Computed values

Crystal  Symmetry  System  Theory  Remark  Result
Ca at the Mo Σ3 (112) symmetric tilt GB with [1-10] tilt axis (bcc)  -  0.73 nm² per solute atom  DFT (r2SCAN)  only its sign was checked against measurements  Rice-Wang change in work of separation per solute atom, solute at its most stable site on either fracture surface (negative if embrittling) -3.97 eV; ΔW_sep (solute at its lowest-energy fracture-surface site) -0.87 J m-2
rock salt Zn0.67Mg0.33O with S on 4.17% of the anion sites  -  stress-free, one quasi-random Zn32Mg16O46S2 cell  HSE06 on r2SCAN+rVV10 geometries  the same calculation in r2SCAN+rVV10 missed its lab check  energy relative to the wurtzite-type (B4) structure 161.4 meV per formula unit
H interstitial in amorphous In-Ga-O (In:Ga = 1:1)  -  180-atom model no. 4, EF = E_CBM, chemical potential from ½H2  DD-PBE0  a learned potential made the glass; the activation energy is too high, to judge by measurements  E_f + Em (lowest formation energy, long-range migration barrier), q = +1 0.63 eV
monoclinic hafnium oxide  P21/c  Sn_{Hf}-Cu_{i}, global-minimum configuration found for each charge state  DFT (r2SCAN)  not checked against measurements  lowest eigenvalue of the elastic dipole tensor in charge state +1, with the Fermi level at the VBM (positive for lattice expansion) 4.4 eV; middle of the three eigenvalues of the elastic dipole P, charge state q = +1, Fermi level pinned at the VBM, P > 0 for expansion 9.9 eV; most positive principal value of the elastic dipole tensor for charge state +1, Fermi level pinned at the VBM (positive for an expansive defect) 12.9 eV
anatase titanium dioxide  I41/amd  interstitial Ru (Ru_{i}) diffusion, path: the lowest for long-range travel, charge +2  DFT (r2SCAN)  not checked against measurements  lowest principal value of the migration dipole tensor, P_saddle − ⟨P_ground⟩ with the ground state averaged over its orientations (positive when it dilates the lattice) -5.3 eV; second-largest eigenvalue of the migration dipole tensor P_sad − ⟨Pgs⟩, ground state averaged over its orientations, positive sign for dilation -0.5 eV; largest eigenvalue of ΔPij = Pij(saddle) − ⟨Pij(ground state)⟩ averaged over orientations (positive for lattice expansion) 8.9 eV
α-cristobalite SiO2(101) with 4.9 NH2 per nm²  -  band of the free N-H stretch of weakly hydrogen-bonded NH2 bonded to Hf and Si (one mode per cell) at the reacting site after the step N-H* + HfCl4 → N-HfCl3* + HCl, 1.6 nm² cell  rev-vdW-DF2  one of several forms of this termination; the product may have lower forms  bond length averaged over the stretching bonds 1.025 Å
B3 aluminum phosphide  -  Y_{Al} defect, neutral charge state  PBEsol (partly with r2SCAN force constants) + T-matrix  not checked against measurements; from a small supercell, whose images affect the defect strongly  lowest phonon resonance frequency (sharp or broad resonance) in the scattering phase shifts 1.8 THz
Y on Mo's site beside a vacancy of Se in free-standing monolayer 2H-MoSe2  -  -  hybrid DFT (HSE06)  not checked against measurements  formation energy when neutral (from hcp Y, bcc Mo and solid Se) 2.46 eV
4-atom Re cluster on CH3-covered Si(111) with full coverage of one CH3 on each top-layer Si atom  -  most stable configuration found, no reaction with the surface  HSE06+D3(BJ)//r2SCAN+rVV10  the same calculation in r2SCAN+rVV10 missed its lab check; may include a change of the surface itself; rests on an intact structure that is metastable against reacting with the surface  cluster binding energy per atom vs. separated adatoms on the surface (positive = bound) 2.39 eV; splitting energy into 2-atom + 2-atom adsorbed clusters 5.17 eV
amorphous Ga-Zn oxide (Ga:Zn = 2:1)  -  O atom (bonded to 2 Ga and 1 Zn; 3.27 Å from the defect) at interstitial H (charge -1; as H on metal; nearest metals Zn at 1.6 Å, Zn at 1.7 Å, Zn at 2.8 Å, Ga at 3.0 Å and Zn at 3.1 Å)  HSE06 on r2SCAN geometries  such values missed their lab check; a learned potential made the glass; usually not the lowest form at this charge  C_Q(¹⁷O) 5.29 MHz
a-InGaO (In:Ga = 2:1)  -  Ga atom (bonded to 6 O; 2.40 Å from the defect) at interstitial H (charge +1; as a hydroxyl; nearest metals Ga at 2.4 Å, Ga at 2.4 Å, Ga at 2.4 Å, In at 2.8 Å and In at 2.9 Å)  HSE06 on r2SCAN geometries  such values missed their lab check; a learned potential made the glass  C_Q (e²qQ/h) of ⁷¹Ga 12.0 MHz
zinc-blende silicon carbide  -  B_{C}-B_{C}, 3C polytype, charge state -1, S = 1/2, approximately C_2v symmetry  hybrid DFT (HSE06)  -  N↑ − N↓ summed over all B atoms 0.48 electrons; N↑ − N↓ summed over all C atoms 0.25 electrons; N↑ − N↓ summed over all Si atoms 0.27 electrons
wurtzite GaN doped with 4.17% Cr on the cation sites  -  fully relaxed Ga46Cr2N48 supercell, one special quasi-random structure  DFT (r2SCAN)  not checked against measurements  a 3.190 Å; unit-cell parameter c 5.176 Å
C  Fd-3m  Ge on C's site next to Mg on C's site, net spin 1 μB at charge -1 and 0 μB at charge -2  HISS  it has rearranged away from the named sites; the pair isn't bound at some charges; such values missed their lab check  emission bandwidth at 0 K for hole capture by a center of charge -2 0.35 eV
Mo(110)/w-Al0.67Sc0.33N(0001)/Mo(110) capacitor in short circuit  -  8 cation planes thick, ordered alloy with zigzag chains of the rarer cation, bcc Mo strained to fit the film, abrupt single-domain model, with Sc in place of all the outermost cations at its top interface, polarized away from the top interface  RPBE on r2SCAN+rVV10 geometries  not checked against measurements; carriers spilled into the film in r2SCAN+rVV10, so barriers and fields reflect a pinned band edge, not the interface  E⊥ in the film (normal to the film plane, negative if opposing P) 10.6 MV/cm
one gallium atom on an unsupported 1H-WSe2 monolayer with two neighbouring selenium vacancies on the upper side  -  -  r2SCAN+rVV10  this method missed its lab check  adsorption energy at the most stable site, relative to the isolated atom (positive = bound) 2.44 eV; relative energy of the permeation transition state (reference: isolated atom) 1.00 eV; most favorable site energy measured from bulk gallium 0.59 eV; ETS for penetration vs. bulk Ga 4.03 eV; energy relative to an adatom on the pristine sheet at its deepest site -1.52 eV; relative energy of the pass-through transition state (zero: adatom on pristine sheet) 1.92 eV